{"compound": "amorphous Ga-Zn-O with Ga:Zn = 1:1", "system": "O atom (bonded to 1 Ga and 3 Zn at 1.84 to 2.10 Å), defect-free, melt-quenched sample 8", "method": "r²SCAN", "remark": "such values missed their lab check; a learned potential made the glass", "quadrupole coupling C_Q of ¹⁷O [MHz]": -3.14, "field-gradient asymmetry η": 0.34}
{"compound": "amorphous In-Ga-Zn-O (In:Ga:Zn = 2:1:1)", "system": "O atom (bonded to 2 In, 1 Ga and 1 Zn; 2.60 Å from the defect) at an O vacancy holding one H (charge +1; as H on metal; the missing O was bonded to 1 In and 2 Ga; nearest metals Ga at 1.7 Å, Ga at 2.2 Å, In at 2.3 Å, In at 3.0 Å and Zn at 3.4 Å)", "method": "r²SCAN", "remark": "such values missed their lab check; a learned potential made the glass; the sign means little, as η is near 1", "quadrupole coupling C_Q of ¹⁷O [MHz]": -3.19, "field-gradient asymmetry η": 0.92}
{"compound": "amorphous phase of InGaZnO4 (3 K/ps quench)", "system": "O atom (neighbours Ga at 1.85 Å (which has 4 O), Zn at 1.90 Å (3 O), In at 2.15 Å (5 O); 2.75 Å from the defect) at an O vacancy holding one H (charge +1; as H on metal; the missing O was bonded to 1 In, 1 Ga and 1 Zn; nearest metals Ga at 1.9 Å, Zn at 1.9 Å, In at 2.2 Å, Ga at 3.5 Å and Ga at 3.5 Å)", "method": "HSE06 on r²SCAN geometries", "remark": "such values missed their lab check; a learned potential made the glass", "quadrupole coupling C_Q of ¹⁷O [MHz]": 5.50, "field-gradient asymmetry η": 0.33}
{"compound": "amorphous In-Ga-Zn oxide (In:Ga:Zn = 2:3:1)", "system": "O atom (bonded to 1 Ga and 2 Zn; 3.86 Å from the defect) at interstitial H (charge -1; as H on metal; nearest metals In at 2.0 Å, In at 2.0 Å, Ga at 2.6 Å, Zn at 3.2 Å and In at 3.3 Å)", "method": "LAK on r²SCAN geometries", "remark": "such values missed their lab check; a learned potential made the glass; usually not the lowest form at this charge", "quadrupole coupling C_Q of ¹⁷O [MHz]": 4.30}
{"compound": "amorphous Ga-Zn oxide (Ga:Zn = 1:5)", "system": "O atom (bonded to 4 Zn at 1.94 to 1.98 Å), defect-free, quenched sample 4", "method": "HSE06 on r²SCAN geometries", "remark": "such values missed their lab check; a learned potential made the glass", "quadrupole coupling C_Q of ¹⁷O [MHz]": -1.90}
{"compound": "amorphous In-Zn oxide (In:Zn = 2:1)", "system": "O atom (bonded to 2 In and 2 Zn; 2.73 Å from the defect) at an O vacancy holding one H (charge +1; as H on metal; the missing O was bonded to 2 In and 1 Zn; nearest metals Zn at 1.8 Å, In at 2.1 Å, In at 2.6 Å, In at 3.7 Å and Zn at 3.8 Å)", "method": "r²SCAN", "remark": "such values missed their lab check; a learned potential made the glass; includes a lasting rearrangement of the glass", "quadrupole coupling C_Q of ¹⁷O [MHz]": 1.50, "field-gradient asymmetry η": 0.59}
{"compound": "amorphous In-Ga-Zn-O (In:Ga:Zn = 4:1:1)", "system": "O atom (bonded to 1 In, 1 Ga and 1 Zn at 1.82 to 2.10 Å), defect-free, melt-quenched sample 7", "method": "HSE06 on r²SCAN geometries", "remark": "such values missed their lab check; a learned potential made the glass", "quadrupole coupling C_Q of ¹⁷O [MHz]": 5.82}
{"compound": "amorphous In-Zn-O with In:Zn = 5:1", "system": "O atom (bonded to 3 In and 1 Zn; 3.65 Å from the defect) at interstitial H (charge -1; as a hydroxyl; nearest metals In at 2.4 Å, In at 2.7 Å, In at 2.8 Å, In at 2.8 Å and Zn at 3.2 Å)", "method": "LAK on r²SCAN geometries", "remark": "such values missed their lab check; a learned potential made the glass; it may ionize in a larger cell; metals trap two of the electrons, and in HSE06 such forms are almost never as stable as charge +1; includes a lasting rearrangement of the glass", "quadrupole coupling C_Q of ¹⁷O [MHz]": 1.45}
{"compound": "amorphous In-Ga-Zn oxide (In:Ga:Zn = 1:4:1)", "system": "O atom (bonded to 3 Ga; 2.84 Å from the defect) at an O vacancy (charge 0; the missing O was bonded to 1 In, 2 Ga and 1 Zn; nearest metals Ga at 1.5 Å, Zn at 1.7 Å, Ga at 2.3 Å, In at 2.3 Å and Ga at 3.5 Å)", "method": "r²SCAN", "remark": "such values missed their lab check; a learned potential made the glass", "quadrupole coupling C_Q of ¹⁷O [MHz]": 5.05, "field-gradient asymmetry η": 0.41}
{"compound": "Ga2O3 (amorphous)", "system": "O atom (bonded to 3 Ga; 3.50 Å from the defect) at an O vacancy with one H 3.0 Å away (charge -1; as H on metal; the missing O was bonded to 3 Ga; the metals nearest to the vacant site are Ga at 1.0 Å, Ga at 1.8 Å, Ga at 2.5 Å, Ga at 3.0 Å and Ga at 3.2 Å)", "method": "LAK on r²SCAN geometries", "remark": "such values missed their lab check; a learned potential made the glass; metals trap two of the electrons; includes a lasting rearrangement of the glass", "quadrupole coupling C_Q of ¹⁷O [MHz]": 6.04}
{"compound": "amorphous In-Ga-Zn oxide (In:Ga:Zn = 1:1:4)", "system": "O atom (bonded to 1 In, 1 Ga and 2 Zn at 1.87 to 2.16 Å), defect-free, quenched sample 5", "method": "HSE06 on r²SCAN geometries", "remark": "such values missed their lab check; a learned potential made the glass", "quadrupole coupling C_Q of ¹⁷O [MHz]": -2.45}
{"compound": "amorphous In-Ga-Zn-O (In:Ga:Zn = 3:1:2)", "system": "O atom (bonded to 2 In and 2 Zn; 3.49 Å from the defect) at an O vacancy (charge +2; the missing O was bonded to 3 In; nearest metals In at 2.5 Å, In at 2.6 Å, In at 3.0 Å, Zn at 3.2 Å and Zn at 3.4 Å)", "method": "LAK on r²SCAN geometries", "remark": "such values missed their lab check; a learned potential made the glass", "quadrupole coupling C_Q of ¹⁷O [MHz]": 1.78}
{"compound": "amorphous In-Ga-Zn-O (In:Ga:Zn = 10:1:1)", "system": "O atom (bonded to 4 In; 3.64 Å from the defect) at interstitial H (charge -1; as a hydroxyl; nearest metals In at 2.4 Å, In at 2.7 Å, In at 2.8 Å, Ga at 2.9 Å and In at 3.4 Å)", "method": "LAK on r²SCAN geometries", "remark": "such values missed their lab check; a learned potential made the glass; the structure isn't a minimum in HSE06; it may ionize in a larger cell; metals trap two of the electrons, and in HSE06 such forms are almost never as stable as charge +1; includes a lasting rearrangement of the glass", "quadrupole coupling C_Q of ¹⁷O [MHz]": -3.31}
{"compound": "amorphous In-Ga-Zn-O (In:Ga:Zn = 1:3:6)", "system": "O atom (bonded to 2 Ga and 1 Zn; 3.78 Å from the defect) at interstitial H (charge +1; as a hydroxyl; nearest metals Zn at 2.3 Å, Zn at 2.4 Å, Ga at 2.5 Å, Zn at 2.6 Å and Ga at 2.7 Å)", "method": "r²SCAN", "remark": "such values missed their lab check; a learned potential made the glass", "quadrupole coupling C_Q of ¹⁷O [MHz]": 5.46, "field-gradient asymmetry η": 0.55}
{"compound": "amorphous In-Ga-Zn-O (In:Ga:Zn = 1:2:1)", "system": "O atom (bonded to 2 In, 1 Ga and 1 Zn at 1.99 to 2.23 Å), defect-free, melt-quenched sample 5", "method": "HSE06 on r²SCAN geometries", "remark": "such values missed their lab check; a learned potential made the glass", "quadrupole coupling C_Q of ¹⁷O [MHz]": 5.20}
{"compound": "amorphous In-Ga oxide (In:Ga = 2:1)", "system": "O atom (bonded to 3 In and 1 Ga; 2.79 Å from the defect) at an O vacancy (charge +2; the missing O was bonded to 4 In; nearest metals In at 2.3 Å, In at 2.3 Å, In at 2.5 Å, In at 2.7 Å and Ga at 3.8 Å)", "method": "r²SCAN", "remark": "such values missed their lab check; a learned potential made the glass", "quadrupole coupling C_Q of ¹⁷O [MHz]": -3.31, "field-gradient asymmetry η": 0.46}